{"formula": "amorphous In-Zn mixed oxide with a molar In-to-Zn ratio of 1:3", "case": "O atom (bonded to 1 In and 3 Zn; 2.62 Å from the defect) at an O vacancy holding one H (charge +1; as H on metal; the missing O was bonded to 1 In and 3 Zn; nearest metals In at 1.8 Å, Zn at 2.1 Å, Zn at 2.2 Å, Zn at 2.2 Å and In at 3.3 Å)", "xc": "HSE06 on r2SCAN geometries", "remark": "such values missed their lab check; a learned potential made the glass", "¹⁷O quadrupolar coupling constant C_Q [MHz]": -1.53}
{"formula": "amorphous Ga-Zn mixed oxide with a molar Ga-to-Zn ratio of 1:1", "case": "O atom (of a hydroxyl; neighbours Ga at 1.87 Å (which has 4 O), Zn at 2.10 Å (4 O); H at 0.961 Å; 0.96 Å from the defect) at interstitial H (charge -1; as a hydroxyl; nearest metals Ga at 2.4 Å, Ga at 2.6 Å, Zn at 2.7 Å, Ga at 2.8 Å and Ga at 2.8 Å)", "xc": "LAK on r2SCAN geometries", "remark": "such values missed their lab check; a learned potential made the glass; metals trap two of the electrons", "¹⁷O quadrupolar coupling constant C_Q [MHz]": -6.40, "electric field gradient asymmetry parameter": 0.56}